bare, unpassivated (1̄11) surface of the monoclinic polymorph of ZrO₂, surface Zr atom (bonded to 6 O, and to O of the adsorbate; 0.8 Å below the adsorbate-free surface's top heavy atom) beside adsorbed atomic O, areal coverage of 0.75 per square nanometer / PBEsol ΔSCF on r²SCAN+rVV10 geometries (remark: its lab check passed, but had no case like this; less sure for a transition metal in a compound) / Zr 3d5/2 binding energy shift relative to the substrate peak: -0.10 eV